First-principles data

Al₅Fe₄Ir(110) slab (P4/mmm), 6.1 Å slab
functional: HISS
remark: doubtful
workfunction: 4.7 eV

La4YCu5 (P4/mmm), (110) surface, 5.0 Å film
functional: HSE
remark: doubtful: it includes the strain energy of another functional's geometry
surface energy γ: 0.8 J/m^2